With r2SCAN+rVV10, we obtain for the reaction O-H* + Ta(NtBu)(NMe2)3 → O-Ta(NHtBu)(NMe2)3* (Ta(NtBu)(NMe2)3 = (tert-butylimido)tris(dimethylamido)tantalum) on methylated amorphous SiO₂ with 2.8 × 10¹⁴ Si-CH₃/cm² and 1.4 × 10¹⁴ OH/cm² (SiOCH model) (1.45 nm² cell) (remark: one patch of a glass that a learned potential made; the slab may have a lower form) a H–N bond length of the newly formed bond in the product of 1.02 Å and a Ta–O bond length of the newly formed bond in the product of 2.02 Å.
With ωB97M-V//ωB97X-D3(BJ), we obtain for the gas-phase dissociation SiH3(NHtBu)⁺ → SiH2(NHtBu)⁺ + H (remark: not checked against measurements) a dissociation energy (T = 0 K) of 1.62 eV.
With r2SCAN meta-GGA, we obtain for Sᵢ diffusion in ZnGaInO₄ (space group #10) (with its cations ordered, path: the lowest for long-range travel along one line, charge 0) (remark: not checked against measurements) a migration energy of 0.51 eV.
Calculations on the bond scission of adsorbed BHCl₂ that gives BHCl* and Cl* on ruthenium (0001) with harmonic transition-state theory on r2SCAN+rVV10//rev-vdW-DF2 (remark: the same calculation in rev-vdW-DF2 missed its lab check on barriers) yield a log10(k1/s⁻¹), forward step, T = 200 °C of 12.2, a log10(k1/s⁻¹), forward step, T = 300 °C of 12.3, a log10(k1/s⁻¹), forward step, T = 400 °C of 12.4, a base-10 logarithm of the per-site reverse rate constant in s⁻¹ at 300 °C and unit coverages of 4.7 and a log10 of the reaction probability per gas-surface collision at 300 °C of 0.0.
Calculations on one impact of a neutral 15 eV Ar atom on clean (-111) surface of monoclinic HfO₂ (incident along the normal, aimed at a point 0.1 Å from the middle of the widest gap between the top atoms, on a line that passes 0.30 Å from O 2.0 Å below the top and 1.78 Å from Hf 1.5 Å below the top, slab at 0 K, at the moment of the greatest force on the projectile) with r2SCAN+rVV10 on r2SCAN geometries (remark: not checked against measurements; one trajectory, not a mean) yield a potential energy referenced to the undisturbed surface and a distant projectile of 10.00 eV.
Calculations on an O atom (bonded to C, and to Si of the surface; accepting an H bond from O) of intact adsorbed hexafluoroacetylacetone (enol) on clean Si-Co-Si trilayer-terminated CoSi₂(111) (coverage 0.91 per nm²) with r2SCAN ΔSCF on r2SCAN+rVV10 geometries (remark: not checked against measurements) yield a core-level O 1s binding-energy shift (relative to O bonded to C in gaseous Hhfac, after adding the adsorbate-free surface's work function) of -2.19 eV, an initial-state part of the O 1s shift (relative to O bonded to C in gaseous Hhfac, after adding the adsorbate-free surface's work function) of 0.28 eV and a final-state (screening) part of the O 1s shift (relative to O bonded to C in gaseous Hhfac, after adding the adsorbate-free surface's work function) of -2.47 eV.
With r2SCAN + T-matrix and Boltzmann transport, we obtain for the point defect Cr_B in zinc-blende BAs (charge +1, 2 unpaired electrons, no free-carrier scattering) (remark: this method missed its lab check on dopants that give free carriers; leaves out scattering by the defect's spin or reorientation) a defect density required to reduce the lattice thermal conductivity by 10% at 300 K of 3.9e+17 cm^-3 and a defect density required to reduce the lattice thermal conductivity by 50% at 300 K of 4.2e+18 cm^-3.
Calculations on NiHf₄P (space group #124) (r2SCAN structure) with r2SCAN + Boltzmann transport with a constant mean free path (remark: not checked against measurements) yield an orbital MR (B ⊥ I, Bλ = 100 T nm, three-axis average) of 4.6 %, an orbital MR (B ⊥ I, Bλ = 1000 T nm, three-axis average) of 110 %, a longitudinal orbital MR (three-axis average, field × mean free path = 100 T nm) of 1.9 % and a longitudinal orbital MR (three-axis average, field × mean free path = 1000 T nm) of 32 %.
Calculations on an isolated Cd⁰–Re⁰ atom pair (lowest electronic state found, positive if the Re end is positive) with scalar-relativistic r2SCAN yield an electric dipole moment μ(r = 0.9 Å) of 0.82 D, an electric dipole moment μ(r = 1 Å) of 1.18 D, an electric dipole moment μ(r = 1.1 Å) of 1.54 D, an electric dipole moment μ(r = 1.2 Å) of 1.63 D, an electric dipole moment μ(r = 1.3 Å) of 1.30 D and an electric dipole moment μ(r = 1.4 Å) of 0.78 D.
With HSE06 hybrid DFT, we obtain for the point defect Al_As in monoclinic As₂Se₃ (space group #14) (on the 4e site with 3 Se neighbours at a mean 2.42 Å, with the pure elements as reservoirs) (remark: not checked against measurements) a defect formation energy with EF halfway between the VBM and CBM of -1.48 eV, a q minimizing the formation energy E_f(q) at EF = Eg/2 above the VBM of 0.00 e and an E_form at the VBM (q = 0) of -1.48 eV.
With r2SCAN on r2SCAN+rVV10 geometries, we obtain for an F atom (bonded to W, and to Al of the surface; F-W 2.18 Å, F-surface Al 1.86 Å; one of 2 alike) of intact adsorbed WF6 on clean (110) surface of RuAl (coverage 1.00 per nm²) (remark: partly dissociated, with a bond stretched by over 18%; at best metastable, as a reacted form is lower) a Bader charge on F in the ground state of -0.81 e, a F Bader charge (core-hole state, incl. hole charge) of -0.10 e and an adsorbate's uptake of Bader electrons in response to core ionisation (overstates the charge transfer) of 0.48.
With r2SCAN meta-GGA, we obtain for an H atom (neighbours Ga at 1.63 Å (which has 4 O), In at 1.93 Å (5 O); nearest O at 2.39 and 2.54 Å) at an O vacancy holding one H (charge -1; as H on metal; the missing O was bonded to 2 In and 2 Ga; nearest metals Ga at 1.8 Å, Ga at 2.2 Å, In at 2.3 Å, In at 2.3 Å and Ga at 3.4 Å) in amorphous In-Ga-Zn-O (In:Ga:Zn = 4:1:1) (remark: such values missed their lab check, which had only other elements; a learned potential made the glass; the structure isn't a minimum in HSE06; it may ionize in a larger cell; metals trap two of the electrons, and in HSE06 such forms are almost never as stable as charge +1) a C_Q(²H) of 0.074 MHz and an asymmetry ηQ of the quadrupole coupling tensor of 0.25.
Calculations on the gas-phase ion-pair formation e⁻ + MgHEt → MgH⁺ + C2H5⁻ + e⁻ with ωB97M-V//ωB97X-D3(BJ) (remark: not checked against measurements) yield a thermodynamic energy threshold E_thr at 0 K of 9.57 eV.
With a collision-limit estimate on r2SCAN-D4//PBE0-D3(BJ), we obtain for the gas-phase reaction Mg(vinyl)2 → Mg(vinyl) + vinyl (remark: not checked against measurements) a log10(k∞,max/s⁻¹) at 200 °C of -11.6, a log10(k∞,max/s⁻¹) at 300 °C of -6.4 and a log10(k∞,max/s⁻¹) at 400 °C of -2.7.
With r2SCAN on r2SCAN+rVV10 geometries, we obtain for a Si atom (bonded to 2 N and 2 C) of intact adsorbed SiMe2(NMe2)2 on bare Cu(111) (coverage 1.14 per nm²) (remark: the hole is probably overscreened in this small cell) a Si Bader charge (core-hole state, incl. hole charge) of 2.35 e and an adsorbate's uptake of Bader electrons in response to core ionisation (overstates the charge transfer) of 0.43.
Calculations on the recoil ejection of Cl from the surface of Cl-modified Si(100) (5.1 Cl atoms/nm² added to the clean p(2×2) buckled-dimer surface) (kick along the outward normal to the Cl atom, which has 1 Cl-Si bond to the surface and is outermost, 1.18 nm² cell at 0 K) with r2SCAN meta-GGA yield a r(Cl–Si) of the bond to the substrate prior to the kick of 2.06 Å and an atoms-in-molecules (AIM) charge on the kicked Cl before the impulse of -0.74 e.
With r2SCAN ΔSCF, we obtain for the point defect Fᵢ in zinc-blende Si₀.₅Ge₀.₅ (an ordered alloy, charge -1, atom: Si with 4 Ge at 2.39 to 2.42 Å and 1 F at 2.52 Å, 2.5 Å from the defect) (remark: such values missed their lab check; one k-point can split like atoms by about 0.3 eV; the frozen core may make Si's shifts 10 to 20% too large) a change in silicon 2p binding energy from its perfect-crystal value of -0.32 eV, an initial-state Si 2p binding-energy shift with respect to the pristine crystal of -0.30 eV and a final-state term of the Si 2p CLS (referenced to the defect-free bulk) of -0.02 eV.
With PBEsol + Boltzmann transport with a constant relaxation time, we obtain for Zr5Sb3P (space group P63/mcm) (r2SCAN structure) (remark: the same calculation in r2SCAN missed its lab check on Hall coefficients for a constant mean free path) an ordinary low-field Hall coefficient RH for B ∥ a at 295 K (negative for electrons) of -7.00 ×10⁻¹⁰ m³/C, an ordinary Hall resistivity per unit field ρH/B at 295 K for weak B along c (negative for electron-like conduction) of -15.7 ×10⁻¹⁰ m³/C and an ordinary Hall effect (OHE) coefficient averaged over orientations at 295 K (weak field, negative for electrons) of -9.91 ×10⁻¹⁰ m³/C.
Calculations on the reaction O-[C3H7Cl2Si]* + MoO2Cl2 → O-MoOCl2(O[C3H7Cl2Si])* at a full inhibitor layer of trichloro(propyl)silane (bound by Si(nPr)Cl3 + H* → SiC3H7Cl2* + HCl; 2.7 per nm²) on amorphous Al₂O₃ surface with an OH density of 7.2 nm⁻² (1.11 nm² cell, gas at 10 Pa) with transition-state theory on optB88-vdW//r2SCAN+rVV10 (remark: not checked against measurements; an unconfirmed saddle; one patch of a glass that a learned potential made; the slab has a lower form; with estimated vibrations) yield a log10(k/s⁻¹) from the adsorbed state at 400 °C of 3.4.
With ωB97M-V/SMD//B3LYP-D4, we obtain for the neutral hydrolysis of the Si–H bond of SiGe in aqueous media (cluster model: SiH₂(GeH₃)–H) (3 further explicit waters, in pure water, direct path with no adduct) (remark: this method missed its lab check; the change with temperature is unreliable) a Gibbs free energy barrier at 80 °C (largest rise from the reactants or any preceding minimum) of 139.7 kJ/mol, a log10(k_Eyring/s⁻¹) per bond at 80 °C in pure water of -7.8, a Gibbs free energy barrier at 160 °C (largest rise from the reactants or any preceding minimum) of 153.2 kJ/mol and a log10(k_Eyring/s⁻¹) per bond at 160 °C in pure water of -5.5.
With transition-state theory on PBE0-D3(BJ) on r2SCAN+rVV10 geometries, we obtain for one H2O molecule in hydrogenated amorphous silicon nitride (SiN:H) with 20% H (modelled as Si44N62H26) (remark: not checked against measurements; the glass is a bond-switching model; for the intact gas, which may also react with the glass; may be too low, as a cell with no path isn't counted; uncertain by an order of magnitude or more; a real film may be far more permeable; in some cells the gas reacts beyond the saddle) a log10 P (P in mol m⁻¹ s⁻¹ Pa⁻¹, dilute gas, 200 °C, median of 4 cells) of -30.1 and a log10 P (P in mol m⁻¹ s⁻¹ Pa⁻¹, dilute gas, 400 °C, median of 4 cells) of -25.8.
Calculations on a C_O-N_O pair in beta-Ga₂O₃ (space group #12) (charge +3, on the O site with 3 Ga at 1.84 to 1.94 Å, atom: N with 1 C at 1.29 Å and 2 Ga at 1.97 to 2.06 Å, part of the defect) with r2SCAN meta-GGA yield a ground-state Bader charge of N of -1.53 e.
With HSE06 hybrid DFT, we obtain for Al on Zr's site next to N on O's site in HfZrO4 (space group Pc) (an ordered alloy, in its lowest form at each charge) (remark: not checked against measurements) a (3+/1+) CTL above the VBM of 2.06 eV, a d(ET − EV)/dp, +3/+1 level of -3 meV/GPa and a pressure coefficient of EC − ε(+3/+1) of 14 meV/GPa.
Calculations on a Cl atom (bonded to Al, and to Si of the surface) of intact adsorbed AlMe2Cl on clean (0001) surface of β-Si₃N₄ (coverage 0.67 per nm²) with r2SCAN on r2SCAN+rVV10 geometries (remark: the surface is metastable, as it has a lower form; at best metastable, as a reacted form is lower) yield a Bader charge on Cl in the ground state of -0.78 e, a Cl Bader charge (core-hole state, incl. hole charge) of -0.04 e and an adsorbate's uptake of Bader electrons in response to core ionisation (overstates the charge transfer) of 0.22.
With ωB97M-V without VV10//ωB97X-D3(BJ), we obtain for gaseous CoCl2(PMe3) (name: dichloro(trimethylphosphine)cobalt) a μ_tot of 6.85 D.
Calculations on a Zn atom (bonded to 4 O at 1.87 to 2.20 Å) in amorphous In-Ga-Zn-O (In:Ga:Zn = 10:1:1) (defect-free, quenched sample 1) with r2SCAN meta-GGA (remark: such values missed their lab check; a learned potential made the glass) yield a nuclear quadrupole coupling constant C_Q of ⁶⁷Zn of 46.1 MHz and an asymmetry ηQ of the quadrupole coupling tensor of 0.88.
Calculations on slip by [110] on (001) in TiO2 (space group P42/mnm) (between atomic planes 1.48 Å apart) with HSE06 on r2SCAN geometries (remark: not checked against measurements; a relaxation didn't converge; the crystal is soft or unstable, so it depends on the cell's height; the crystal came apart on this path, so it's no barrier to slip) yield an unstable stacking fault energy γ_usf with relaxation only normal to the slip plane of 3260 mJ/m².
With PW6B95-D3(BJ)//ωB97X-D3(BJ), we obtain for the gas-phase silylation Cu(iPr-amd) + Si2H6 → Cu(SiH3) + SiH3N(C(CH3)(NCH(CH3)2))(CH(CH3)2) (iPr-amd: N,N'-diisopropylacetamidinate) (remark: not checked against measurements) an activation enthalpy at 298 K relative to the separated reactants on the singlet surface of -46.9 kJ/mol.
With rev-vdW-DF2, we obtain for an adlayer of N(CH3)2 on Al-terminated θ-CuAl2(001) (1.46 nm² cell) (remark: the surface itself rearranges) a surface work function at 4.8 adsorbates/nm² of 2.85 eV, an adsorbate Bader charge, averaged over the adlayer, at 4.8 adsorbates/nm² of -0.89 e, a surface work function at 5.5 adsorbates/nm² of 3.11 eV and an adsorbate Bader charge, averaged over the adlayer, at 5.5 adsorbates/nm² of -0.86 e.
With DFT (PBEsol), we obtain for Al,F-codoped polar orthorhombic HfO₂ (Pca2₁) with Al on 12.5% of cation sites and F on 6.25% of anion sites (stress-free, one quasi-random Hf28Al4O60F4 cell) (remark: not checked against measurements; a more distorted form of the stress-free polar phase is lower) an a-axis lattice constant of 5.245 Å, a lattice constant b of 4.971 Å and a unit-cell edge c of 5.034 Å.
Calculations on interstitial H near the interface of amorphous Al2O3 on bixbyite In2O3(001) (7.3 Å into the bixbyite In2O3 from interface 1, bonded to 1 O at charge +1, bonded to 2 In at charge -1, Fermi level at the VBM of bixbyite In2O3, against H2 molecules) with HSE06 hybrid DFT (remark: one site in one model; its depth differs with its charge; not checked against measurements) yield a formation energy of the +1 charge state of -2.80 eV.
With B3LYP-D4/C-PCM, we obtain for the first intermediate in the aqueous cleavage of the Si-C bond of SiF3-CH3 (a cluster model of a low-k organosilicate) by water (4 further explicit waters, in pure water, associative path; at this point: adduct) a r(Si–C_leaving) of 1.853 Å, an interatomic distance between Si and O in the new bond of 1.906 Å and an angle between the newly formed bond and the leaving-group bond of 90 °.